First-principles data

- clean ruthenium (0001) surface, dicarbonyl(cyclopentadienyl)cobalt adsorbed on a full inhibitor layer of butanethiol (bound by BuSH → C4H9S* + ½ H2; 5.7 per nm²), less one molecule per cell,, lateral cell area: 1.57 nm²: r²SCAN+rVV10 (remark: it binds more strongly between the inhibitors) shortest C–Ru distance between the molecule and the surface (C in the molecule, Ru in the surface) 3.19 Å, h(Co) of the precursor above the uppermost heavy atom of the unperturbed layer -1.9 Å, net Bader charge on the adsorbed molecule -0.10 e